{"formula": "NaSbO3", "sg": "Cmcm", "xc": "r2SCAN", "net magnetic moment μ [μB per atom]": 0.00}
{"formula": "Ti2O3F", "sg": "Imm2", "xc": "r2SCAN", "remark": "the magnetic order is undecided", "net magnetic moment μ [μB per atom]": 0.17}
{"formula": "inverse perovskite LiSrF3", "xc": "r2SCAN+rVV10", "net magnetic moment μ [μB per atom]": 0.00}
{"formula": "BiSiTe3", "sg": "R-3", "xc": "r2SCAN+D4", "net magnetic moment μ [μB per atom]": 0.00}
{"formula": "Ca2Mn2CoSi3", "sg": "P4/nmm", "xc": "r2SCAN", "net magnetic moment μ [μB per atom]": 0.04}
{"formula": "Li3SiF7", "sg": "R3", "xc": "PBE", "net magnetic moment μ [μB per atom]": 0.00}
{"formula": "ordered Sc6Ru2In0.5Ga0.5", "sg": "Immm", "xc": "r2SCAN", "net magnetic moment μ [μB per atom]": 0.00}
{"formula": "ordered CsSr0.5Ca0.5Br3", "sg": "Fm-3m", "xc": "r2SCAN+rVV10", "net magnetic moment μ [μB per atom]": 0.00}
{"formula": "Y2NiSi2", "sg": "C2/m", "xc": "r2SCAN", "net magnetic moment μ [μB per atom]": 0.13}
{"formula": "Bi3Mn4O12(NO3)", "sg": "P312", "xc": "r2SCAN+U+rVV10", "net magnetic moment μ [μB per atom]": 0.00}
{"formula": "CsTlO2", "sg": "C2/c", "xc": "r2SCAN", "net magnetic moment μ [μB per atom]": 0.00}
{"formula": "MoCl3", "sg": "P-62m", "xc": "vdW-DF3-opt2", "net magnetic moment μ [μB per atom]": 0.00}
{"formula": "CeMn3Rh4O12", "sg": "Im-3", "xc": "r2SCAN+U", "net magnetic moment μ [μB per atom]": 0.25}
{"formula": "ordered Hg1.5Zn0.5TeCl2", "sg": "P63mc", "xc": "r2SCAN+rVV10", "net magnetic moment μ [μB per atom]": 0.00}
{"formula": "MgMnF6", "sg": "Fm-3m", "xc": "PBE", "net magnetic moment μ [μB per atom]": 0.00}
{"formula": "Tl2Ag2SnTe4", "sg": "P2/c", "xc": "r2SCAN+rVV10", "net magnetic moment μ [μB per atom]": 0.00}
{"formula": "Pt6Be2Al7", "sg": "P-3m1", "xc": "r2SCAN", "net magnetic moment μ [μB per atom]": 0.00}
{"formula": "FeRuIr", "sg": "P2/m", "xc": "r2SCAN", "net magnetic moment μ [μB per atom]": 0.00}
{"formula": "NaInF4", "sg": "P2/c", "xc": "r2SCAN", "net magnetic moment μ [μB per atom]": 0.00}
{"formula": "Cr3VCl2F6", "sg": "C2/m", "xc": "r2SCAN+rVV10", "net magnetic moment μ [μB per atom]": 0.58}
{"formula": "Li2TcCl6", "sg": "P-31c", "xc": "r2SCAN", "net magnetic moment μ [μB per atom]": 0.00}
{"formula": "PbTcO3", "sg": "R-3c", "xc": "r2SCAN", "net magnetic moment μ [μB per atom]": 0.00}
{"formula": "Sr2MgH6", "sg": "Fm-3m", "xc": "r2SCANh", "net magnetic moment μ [μB per atom]": 0.00}
{"formula": "Rb2YInF6", "sg": "C2/c", "xc": "r2SCAN", "net magnetic moment μ [μB per atom]": 0.00}
{"formula": "ScFe2Ga", "sg": "Fm-3m", "xc": "PBE", "net magnetic moment μ [μB per atom]": 0.00}
{"formula": "Cr2ReSi6", "sg": "I4/mmm", "xc": "r2SCAN", "net magnetic moment μ [μB per atom]": 0.00}
{"formula": "CdV2O5Cl2", "sg": "C2/m", "xc": "r2SCAN+rVV10", "net magnetic moment μ [μB per atom]": 0.00}
{"formula": "Pb2SnF6", "sg": "P31m", "xc": "r2SCAN", "net magnetic moment μ [μB per atom]": 0.00}
{"formula": "KMn2NS", "sg": "I4mm", "xc": "r2SCAN+rVV10", "net magnetic moment μ [μB per atom]": 0.00}
{"formula": "ordered Cs0.5Rb0.5Si", "sg": "C2/c", "xc": "r2SCAN", "net magnetic moment μ [μB per atom]": 0.00}
{"formula": "Ni4Zn3Ga", "sg": "P4/mmm", "xc": "r2SCAN", "net magnetic moment μ [μB per atom]": 0.00}
{"formula": "MnUF6", "sg": "R-3", "xc": "r2SCAN+rVV10", "net magnetic moment μ [μB per atom]": 0.88}